DFT results

Cu (Fm-3m, No. 225), Sn solute atom at the (111) surface, Sn_Cu substitution in the A-step edge row, unreconstructed (557) vicinal with 12.4 Å wide terraces, 1 Sn per 7.6 Å of step by PBEsol → height relative to the unrelaxed step edge 0.25 Å, in-plane offset Δx from the unrelaxed step edge in the step-down direction 0.11 Å, minimum Sn-Cu distance 2.60 Å